Calculated properties

Compound & Space group & System & experiment & Theory & Remark & Result \\
\hline
BaLaThCu3Sb4 & I212121 & - & - & r²SCAN+rVV10 & - & cell volume per atom 24 Å³/atom \\
AgAs2 & P21/c & temperature: 300 & - & Boltzmann equation in r²SCAN & - & direction-averaged lattice contribution to the thermal conductivity at 300 K from Boltzmann transport theory at the r2SCAN level 0.93 W/(m·K); κ$_{lat}$ along the lowest-conductivity axis (T = 300 K, BTE, r²SCAN) 0.72 W/(m·K); max/min LTC anisotropy at 300 K (DFT-r2SCAN + BTE) 1.67; average frequency-normalised phonon linewidth at 300 K (Boltzmann transport, r2SCAN) 5.18 %; wave-like tunneling fraction of the lattice thermal conductivity at 300 K from the Boltzmann transport equation with r2SCAN 13.96 % \\
lanthanum chromium oxide LaCr$_3$O$_6$ & Pnma & - & - & r²SCAN+U & - & cell volume per atom 11 Å³/atom \\
SrLaZrTaO$_4$N$_2$ & Pc & - & - & HSE06 & - & formation enthalpy -2.7 eV/atom \\
LiMoOCl2F3 & P-1 & (-111) surface & - & r²SCAN+rVV10 & - & E$_{surf}$ 0.2 J m-2 \\
Ca$_3$Ge$_2$Cl$_{12}$ & C2/m & - & - & r²SCAN+rVV10 & - & cell volume per atom 29 Å³/atom \\
Rb$_2$Si$_4$O$_9$ & P$\bar{1}$ & - & Rb2Si4O9 (phase not stated): formation enthalpy -1030 kcal/mol (298 K) & r2SCAN & - & formation enthalpy -2.8 eV/atom \\
CsTlNi$_2$Cr$_3$O$_{12}$ & P2$_1$3 & - & - & r²SCAN+U & the magnetic order is undecided & largest site-resolved magnetic moment 1.70 μB; magnetization 0.00 T; energy of the lowest non-ferromagnetic order relative to the ferromagnetic state -2 meV per magnetic atom \\